crystal & space group & system & theory & remark & result \\
\hline
C2H6N4Se2 & P21/c & at 1.5 GPa & BEEF-vdW & - & hole eff. mass (directional harmonic avg.) 1.481 m₀ \\
As2CsMg4Sb & P4/mmm & +2% biaxial strain in the (100) plane, other dimensions held & r²SCAN & doubtful: two programs disagree under PBEsol & hole eff. mass (directional harmonic avg.) 0.430 m₀ \\
ordered Rb0.5K0.5PbSb & P3m1 & - & GGA-PBEsol & - & hole eff. mass (directional harmonic avg.) 0.298 m₀; arithmetic mean of the Voigt and Reuss shear moduli 10.99 GPa; Young's modulus (Voigt–Reuss–Hill average) 27.88 GPa; C11 37.63 GPa; C12 14.87 GPa \\
YAl5B2N8 & P3m1 & - & GGA-PBEsol & - & hole eff. mass (directional harmonic avg.) 0.817 m₀ \\
AuC2N3 & Cmcm & - & LDA & - & hole eff. mass (directional harmonic avg.) 0.496 m₀ \\
F3Kr & P21/c & - & rSCAN & doubtful & hole eff. mass (directional harmonic avg.) 6.310 m₀ \\
C18H10Cl2O2S2 & P-1 & - & rVV10 & - & hole eff. mass (directional harmonic avg.) 5.541 m₀ \\
Au2HfK2Te4 & C222 & - & GGA-PBEsol & - & hole eff. mass (directional harmonic avg.) 0.524 m₀; median optical transition energy 3.066 eV \\
AgAl2IS3 & Cm & - & TASK & doubtful & hole eff. mass (directional harmonic avg.) 1.111 m₀ \\
ordered Cd0.2Zn0.8Se & I-4m2 & - & GGA-PBEsol & - & hole eff. mass (directional harmonic avg.) 0.206 m₀ \\
Sr4Zr3O10 & I4/mmm & - & SCAN & - & hole eff. mass (directional harmonic avg.) 1.381 m₀ \\
C4H12Cl2CoN20 & P4nc & at 16 GPa & r²SCAN & doubtful & hole eff. mass (directional harmonic avg.) 1.006 m₀ \\
In3Al2P4As & Imm2 & - & mBEEF & - & hole eff. mass (directional harmonic avg.) 0.272 m₀ \\
ordered AgZnAl0.5Ga0.5Se3 & P1 & - & r²SCAN+D4 & - & hole eff. mass (directional harmonic avg.) 0.887 m₀ \\
gallium(II) sulfide (GaS) & R-3m & +1% biaxial strain in the (10-10) plane & rev-vdW-DF2 & - & hole eff. mass (directional harmonic avg.) 0.395 m₀; strain energy 0.722 meV atom⁻¹; avg. in-plane stress (+ = tension) 0.715 GPa \\
lutetium tantalate (LuTaO4) & Cmc21 & - & optPBE-vdW & - & hole eff. mass (directional harmonic avg.) 1.883 m₀ \\